Calculated properties

BiSe in P2₁/c by GFN1-xTB (tight binding) (remark: doubtful: it relaxed to a cell whose proportions differ from the given one's by over 8%) -> energy relative to the P3̄m1 phase 115.2 meV atom⁻¹
WMoO₆ in Cmcm by HSE06@PBE -> calculated Eg 1.51 eV
InAlO₃ in R3̄ by PBE -> calculated density 5.792 g/cm^3, average nearest-neighbor distance 1.956 Å, lattice parameter a 5.154 Å, c 14.19 Å, mean distance d_avg of the 6 nearest atoms from the In site 2.222 Å
Ba2LaFe3O9 in P-3m1, at 10 GPa by LDA -> relative change in volume ΔV/V0 -4.547 %